Simulation summary

Compound	Case	Functional	Remark	Result
gas-phase oxidative addition IrCp(CO) + CH3OH → IrH(CH3O)Cp(CO)	-	PW6B95-D3(BJ)//ωB97X-D3(BJ)	the same calculation in ωB97M-V missed its lab check on activation energies; strong spin-orbit coupling is left out	activation enthalpy at 298 K relative to the separated reactants on the singlet surface -36.8 kJ mol⁻¹
reaction Co(tmeda)* → Co* + tmeda* on Co/Si-terminated CoSi(100)	tmeda: tetramethylethylenediamine	r²SCAN+rVV10//rev-vdW-DF2	the same calculation in rev-vdW-DF2 missed its lab check; the energy of spin polarization is rev-vdW-DF2's; may be too high, as its change with spin is borrowed; DFT didn't follow the whole path; the slab's lower magnetic state isn't used	barrier height from the adsorbed reactant to the transition state 1.59 eV
polar orthorhombic (Pca21) HfO2 with Si on 6.25% of the cation sites	(111) film at 0% biaxial strain, one quasi-random Hf30Si2O64 cell, lowest unconstrained path found for polarization reversal in 32 formula units	HSE06 on r²SCAN+rVV10 geometries	-	computed bandgap energy (at the transition state) 5.98 eV
intermediate in the aqueous oxidation of the Ge-Ge bond of Ge(GeH3)F2-GeH3 (a cluster model of germanium) by peracetic acid	3 further explicit waters, etchant at 1 mol/L, multistep oxidation; at this point: adduct	ωB97M-V/SMD//B3LYP-D4	-	Ge–Ge(leaving group) Wiberg bond index 0.92; q_IAO(central Ge) 0.99 e; IAO partial charge of the leaving germanium atom 0.27 e; Wiberg bond order of the new Ge–O bond 0.35